DFT results

| crystal | symmetry | functional | remark | result |
|---|---|---|---|---|
| Li3PSe3S | Cm | DFT-r2SCAN | - | maximum phonon frequency at Γ (simulation cell) 512.5 cm⁻¹; mixing enthalpy with respect to I-42m Li3PS4 and I-42m Li3PSe4 1.994 meV atom⁻¹ |
| TiGeAs2O | P21 | DFT-PBE | - | maximum phonon frequency at Γ (simulation cell) 705.2 cm⁻¹; hole conductivity effective mass (directional harmonic mean) 1.014 m_e |
| orthorhombic Ti2Cu2Rb2P3N | Fmm2 | MACE-MPA-0 (machine-learned potential) | - | maximum phonon frequency at Γ (simulation cell) 537.0 cm⁻¹ |
| diamond cubic Si | Fd-3m | GFN1-xTB (tight binding) | - | maximum phonon frequency at Γ (simulation cell) 439.5 cm⁻¹ |
| tetragonal SnZrSrBaO6 | I4/mmm | DFT-PBEsol | - | maximum phonon frequency at Γ (simulation cell) 827.5 cm⁻¹ |
| monoclinic SnGeSb2Se5 | Cm | MACE-MPA-0 (machine-learned potential) | - | maximum phonon frequency at Γ (simulation cell) 171.4 cm⁻¹ |
| cubic NaKTe | F-43m | PBE+D3 | doubtful | maximum phonon frequency at Γ (simulation cell) 216.8 cm⁻¹ |
| B3 AlP | - | PBEsol+D3(BJ) | - | maximum phonon frequency at Γ (simulation cell) 448.9 cm⁻¹ |